Calculated properties

We ran HSE06 on r2SCAN+rVV10 geometries on polar orthorhombic (Pca21) HfO2 with Mg on 3.12% of the cation sites and compensating vacancies on 1.56% of the O sites ((111) film at -3% biaxial strain, one quasi-random Hf31MgO63 cell, uniform polarization reversal through the tetragonal structure) (remark: not checked against measurements) and found that its energy barrier to polarisation reversal, ΔEb is 25.5 meV per formula unit.

When gaseous C14H36N8Si (SMILES CN(C)C(=N[Si](N=C(N(C)C)N(C)C)(N(C)C)N(C)C)N(C)C) (from the crystal with space group P21/c, 4 formula units per primitive cell, hypothetical packing copied from the Ge analogue) is calculated with rev-vdW-DF2, the μ is 4.61 D and the mean Si-N bond length is 1.728 Å.

We ran HSE06 ΔSCF on r2SCAN+rVV10 geometries on an N atom (bonded to H, N and C; donating an H bond to O) of intact adsorbed benzotriazole on hydroxylated (-111) surface of monoclinic HfO2 with 2.3 terminal and 2.3 bridging OH groups per nm² (at a coverage of 0.76/nm²) (remark: its lab check passed, but had no case like this) and found that its nitrogen 1s ionisation energy referred to the adsorbate-free surface's vacuum level after calibration against a single measured line is 405.94 eV.

When a surface Si atom (bonded to 4 Ni and Si, and to S of the adsorbate; level with the adsorbate-free surface's top heavy atom; one of 2 alike) beside adsorbed atomic S on clean NiSi(010) slab (Miller indices referred to the Pnma cell with b shortest) (at a coverage of 0.89/nm²) is calculated with r2SCAN on r2SCAN+rVV10 geometries (remark: the thin slab distorts; the surface is metastable, as it has a lower form; a bond of the surface opens), the Si Bader charge (ground state) is 0.83 e, the QTAIM charge of Si in the presence of the core hole, including the hole's charge is -0.09 e and the initial-state Si 2p3/2 CLS range over like atoms (max − min) is 0.16 eV.